First-principles data

Ta$_{4}$NbMo$_{2}$ (Cmmm); PET-OMat-S (machine-learned potential); compression modulus: 205 GPa
Mg2AsN3 (Cmc21); GGA-PBEsol; compression modulus: 135 GPa
KNbO$_{2}$ (R3m); PET-OMat-S (machine-learned potential); compression modulus: 131 GPa
Y$_{2}$Cu$_{3}$Si (R-3m); PET-OMat-S (machine-learned potential); compression modulus: 90 GPa
Hf$_{2}$TiN$_{2}$ (R-3m); PET-OMAD-S (machine-learned potential); compression modulus: 197 GPa
Cs$_{2}$K$_{3}$ClI$_{4}$ (Immm); MACE-MPA-0 (machine-learned potential); compression modulus: 10 GPa
SrCaSn (F-43m); DFT-LDA; compression modulus: 32 GPa
Mg$_{3}$HfZr$_{2}$Ir$_{3}$Al$_{3}$ (Imm2); PBE0; compression modulus: 156 GPa
TaW$_{2}$Ru (F-43m); GGA-PBEsol; compression modulus: 296 GPa
MgScMoO$_{4}$ (Imma); GGA-PBEsol; compression modulus: 181 GPa
MoRh$_{3}$Ga$_{2}$ (P4/mmm); HSEsol; compression modulus: 267 GPa
SrMgPtGe$_{2}$ (I-4m2); HSE; compression modulus: 79 GPa